DFT results

Compound & Space group & System & Method & Remark & Isotropic ¹⁷O HFCC [MHz] & Anisotropic part b of the ¹⁷O hyperfine interaction (A∥ = a$_{iso}$ + 2b) [MHz] & C$_Q$(¹⁷O) [MHz] & N↑ − N↓ in the atom's Voronoi cell [electrons] \\
\hline
HfO2 & Pca21 & Sc on Hf's site next to Zr on Hf's site, charge 0, spin 1/2, about C1 symmetry, nucleus: O with 3 Hf at 2.02 to 2.21 Å, 2.59 Å from the atom with the most spin & PBEsol on HSE06 geometries & the electron may be partly the host's own & -8.79 & -18.0 & 1.78 & 0.115 \\